First-principles data

Crystal  Symmetry  Functional  Result
CsTaO3 (cesium tantalate)  Pbcm, #57  PBE0  calculated least direct gap 6.60 eV; density 5.53 g/cm³; energy above competing phases 154 meV/atom
As2O2S  Pc  HSE06  calculated least direct gap 3.33 eV
Ni2Al2O7  C2/m, #12  HSE06  calculated least direct gap 3.04 eV
La2ZnGaSiAsO2  R3m, #160  r2SCAN  calculated least direct gap 0.52 eV
AgBeAuGeTe4  I-4, #82  HSE06+D3  calculated least direct gap 1.05 eV; density 6.94 g/cm³; energy above competing phases 47 meV/atom
CrRh3O6  R-3, #148  HSE06  calculated least direct gap 3.01 eV
LiMg2GeO3N  Pmn21, #31  HSE06  calculated least direct gap 4.32 eV; density 3.38 g/cm³; energy above competing phases 135 meV/atom
r-boron monosulfide  R-3m, #166  HSE06+D3  calculated least direct gap 4.21 eV; density 2.71 g/cm³; energy above competing phases -85 meV/atom